{"compound": "Si: the Si(001) surface with 1 Cl, 1 Ge and 3 H added, structure 4adf0e", "method": "DFT-r2SCAN", "energy difference ΔE with respect to the starting configuration [eV]": -4.41}